First-principles data

## p(2×2) asymmetric-dimer phase of clean Si0.5Ge0.5(100), C atom (in CH3; bonded to 3 H, and to Si of the surface) of reacted AlMe3 (split into C2H6Al (on Ge and Si) and CH3 (on Si)), adsorbate coverage of 0.82 per nm²
r²SCAN ΔSCF on r²SCAN+rVV10 geometries results
remark: its lab check passed, but had no case like this; one random arrangement of the alloy; other products may be lower
core-level C 1s binding energy (from the vacuum level of the adsorbate-free surface, calibrated to one measured line): 288.84 eV

## hydroxylated m-HfO2(-111) with terminal and bridging OH coverages of 2.3 and 2.3 nm⁻², C atom (bonded to H, 2 C and Zr; one of 5 alike) of intact adsorbed ZrCp(NMe2)3, adsorbate coverage of 0.76 per nm²
r²SCAN ΔSCF on r²SCAN+rVV10 geometries results
remark: its lab check passed, but had no case like this
core-level C 1s binding energy (from the vacuum level of the adsorbate-free surface, calibrated to one measured line): 290.00 eV